DFT results

[r2SCAN+rVV10] Na2Mg(SO4)2·16H2O (space group P-1): nearest neighbours (H–O) = 0.97 Å, nearest neighbours (S–O) = 1.48 Å, nearest neighbours (Mg–O) = 2.04 Å, nearest neighbours (Na–O) = 2.34 Å
[r²SCAN] CsC4O3N2H4I (space group P-1): r2SCAN gap without the coupling = 3.06 eV